Simulation summary

According to MN15-L, Mo3WN2 (space group Pmm2) (+2% uniaxial strain along [001], other dimensions held) has a calculated band-gap energy of 0.00 eV.
According to r2SCAN+D3(BJ)-ATM, Sn2TiSrBa2O9 (space group P-3m1) has a calculated band-gap energy of 3.51 eV.
According to LDA, AgYSe2 (space group P-42_1m) has a calculated band-gap energy of 0.91 eV.
At the HSE06 level, ZrBa2Li2S5 (space group C2/m) (-1% (001) biaxial strain) shows a calculated band-gap energy of 1.90 eV.
At the HSE06 level, Al2GaInP4 (space group Cm) (-4.5% (001) biaxial strain) shows a calculated band-gap energy of 1.67 eV.
According to r²SCAN, Sn2Pb3SeTe4 (space group I4mm) (at 3 GPa) has a calculated band-gap energy of 0.16 eV.
According to GGA-PBEsol, ordered Ca0.5Sr0.5Au2 (space group C2/m) has a calculated band-gap energy of 0.00 eV.
At the BEEF-vdW level, ScRbF2Cl2 (space group P4/mmm) shows a calculated band-gap energy of 4.18 eV.
According to HSE06, ordered In0.5Al0.5N (space group P3m1) (uniaxial [0001] strain of +0.75%) has a calculated band-gap energy of 1.68 eV. In the lab, In0.5Al0.5N (alloy, wurtzite, P63mc) shows an optical gap of 2.56 eV (film, sputtered on sapphire, degenerate n-type 10^20-10^21 cm-3, Burstein-Moss shifted).
At the PBE0+SOC level, Cd2Hg3Se5 (space group R3m) shows a calculated band-gap energy of 0.76 eV.
At the HSE06 level, Pb3SrS4 (space group R-3m) shows a calculated band-gap energy of 1.46 eV.
According to GGA-PBEsol, IrRhMo2 (space group Pmmm) has a calculated band-gap energy of 0.00 eV.
At the evGW0@PBEsol level, gamma-Ge3N4 (space group Fd-3m) (+1% uniaxial strain along [001]) shows a calculated band-gap energy of 3.20 eV.
At the HISS level, Ti2ZrS2Se4 (space group C2) shows a calculated band-gap energy of 0.94 eV.
According to r2SCAN+rVV10, ZrTiTe4 (space group P2/m) (+2.4% biaxial strain in the (100) plane, other dimensions held) has a calculated band-gap energy of 0.00 eV.
According to LDA, AlIn2ScN4 (space group Amm2) has a calculated band-gap energy of 1.38 eV.